First-principles data

Within r2SCAN, VAu2 in Cmcm (-1.5% biaxial strain in the (001) plane) is found to have a density of states within about 0.4 eV of the Fermi energy of 0.610 states/eV per atom and a largest local magnetic moment (spin contribution) of 2.115 Bohr magnetons.

CuPt2NiAl4 in Cmmm was studied in r2SCAN, where its average volume per atom equals 13.4 A^3/atom.